Simulation summary

compound & space group & system & method & calculated band gap [eV] \\
\hline
WTiC2 & P3m1 & on the lattice of WSiC2 & PBEsol & 0.00 \\
Al4TeSeS2 & No. 156 & - & optB88-vdW & 0.63 \\
TiSiO4 & No. 187 & - & r2SCAN & 4.43 \\
Pb2ZrTiO6 & No. 123 & external pressure of 5 GPa & HSE06 & 3.32 \\